formula	space group	case	method	result
antipolar orthorhombic hafnium(IV) oxide	-	O 1s core level, reference: IrO2, in space group 136	DFT (r2SCAN)	VBM-referenced binding energy (BE) 527.94 eV; BE shift -2.06 eV; initial-state contribution to the core-level shift -3.71 eV; core-hole screening contribution to the binding energy shift 1.65 eV
tungstia (WO3)	P4/nmm	W 4f core level, reference: tungsten, in space group 229	DFT (r2SCAN)	VBM-referenced binding energy (BE) 33.45 eV; BE shift 2.05 eV; initial-state contribution to the core-level shift 0.68 eV; core-hole screening contribution to the binding energy shift 1.37 eV
beta′-MoO3	P21/c	Mo 3d5/2 core level	hybrid DFT (HSE06)	VBM-referenced binding energy (BE) 228.85 eV
MgZn7O8	Cm	Mg 2p3/2 core level	hybrid DFT (HSE06)	VBM-referenced binding energy (BE) 47.14 eV
C8H8CuN6O4	P21/c	Cu 2p3/2 core level	hybrid DFT (HSE06)	VBM-referenced binding energy (BE) 930.12 eV
Mg2VO3	P-3m1	O 1s core level	hybrid DFT (HSE06)	VBM-referenced binding energy (BE) 530.00 eV
lanthanum orthotantalate (LaTaO4)	Cmc2_1	O 1s core level, reference: IrO2, in space group 136	DFT (r2SCAN)	VBM-referenced binding energy (BE) 527.71 eV; BE shift -2.29 eV; initial-state contribution to the core-level shift -3.70 eV; core-hole screening contribution to the binding energy shift 1.41 eV
SnGe7Te8	R3m	Sn 3d5/2 core level	hybrid DFT (HSE06)	VBM-referenced binding energy (BE) 483.02 eV
quartz-type germanium(IV) oxide	-	Ge 3d core level, reference: germanium, in space group 227	DFT (r2SCAN)	VBM-referenced binding energy (BE) 28.38 eV; BE shift -0.98 eV; initial-state contribution to the core-level shift -2.37 eV; core-hole screening contribution to the binding energy shift 1.39 eV
B-diniobium pentoxide	C2/c	Nb 3d5/2 core level	hybrid DFT (HSE06)	VBM-referenced binding energy (BE) 202.97 eV
monoclinic palladium diselenide	-	Pd 3d5/2 core level	hybrid DFT (HSE06)	VBM-referenced binding energy (BE) 334.01 eV
Ca4AsNTe	Cmcm	As 3d core level, reference: arsenic, in space group 166	DFT (r2SCAN)	VBM-referenced binding energy (BE) 39.47 eV; BE shift -2.23 eV; initial-state contribution to the core-level shift -2.71 eV; core-hole screening contribution to the binding energy shift 0.48 eV